Formula & Symmetry & Case & Theory & Remark & E$_{vac}$ − E$_{CBM}$ [eV] & experimental value \\
\hline
InGaSe2 & P3m1 & sheet, 2 layers & DFT-HSE06 & doubtful & 4.33 & - \\
HfSiO4 & I41/amd & (110) surface, 9.3 Å film & DFT-PBE & - & 3.37 & - \\
SiO$_{2}$ (010) surface & Pna2$_{1}$ & 14.1 Å thin film & DFT-PBEsol & - & 4.25 & SiO2 (phase not stated): electron affinity 0.9 eV \\
InS & P6$_{3}$/mmc & two-dimensional (2D) nanosheet, thickness 1 layer & DFT (LDA) & - & 4.66 & - \\
cristobalite-type GeO$_{2}$ (001) surface & P4$_{1}$2$_{1}$2 & 5.5 Å thin film & HSE03 & - & 5.84 & - \\
CsKF$_{2}$ (110) surface & P4/mmm & 5.7 Å thin film & DFT-PBEsol & - & 0.81 & - \\
PbCdSeTe & R3m & (11-20) surface, 4.2 Å film & DFT (LDA) & - & 3.92 & - \\
chalcopyrite AgGaS$_{2}$ (110) surface & I-42d & 4.0 Å thin film & DFT-PBE & - & 3.61 & - \\
Mg4CdO5 & Immm & (010) surface, 8.7 Å film & PBE+D3 & - & 2.49 & - \\
WMoS$_{3}$Se & Cm & two-dimensional (2D) nanosheet, thickness 1 layer & r2SCAN+D3(BJ) & doubtful & 4.30 & - \\
LaOI & P4/nmm & sheet, 2 layers & DFT-HSE06 & - & 2.48 & - \\
baddeleyite TiO$_{2}$ (001) surface & - & 4.9 Å thin film & DFT-PBEsol & - & 4.69 & TiO2 (phase not stated): electron affinity 4.1 eV (from conduction band minimum versus vacuum) \\
wurtzite GaP (10-10) surface & - & 13.3 Å thin film & PBEsol+SOC & - & 3.96 & GaP (cubic, F-43m): electron affinity 4 eV \\
SnGeSSe & Pm & two-dimensional (2D) nanosheet, thickness 1 layer & DFT-HSE06 & doubtful & 2.88 & - \\
B-type Sc$_{2}$O$_{3}$ (100) surface & - & 17.2 Å thin film & DFT-PBEsol & - & 2.46 & - \\
Bi$_{2}$Te$_{3}$ & R-3m & two-dimensional (2D) nanosheet, 2-layer stack & vdW-DF-cx & - & 4.53 & Bi2Te3 (R-3m): electron affinity 5.2 eV \\